Zr3TaSe7Te in No. 8 / r2SCAN+rVV10 / V/N: 25.4 Å³/atom
PdNi5Se8 in No. 119, neutral Pd-on-Se antisite defect (PdSe) (next to 4 Ni), supercell of 28 atoms / DFT (r2SCAN) / DOS within ~0.4 eV of EF: 0.525 states/eV per atom